Calculated properties

Compound, Space group, Theory, Calculated widest band gap in the vicinity of the Fermi level [eV], Calculated energy of the lowest unoccupied state relative to the highest occupied state [eV]
MgCdZn4O6, P3, DD-PBE0, 3.167, 3.167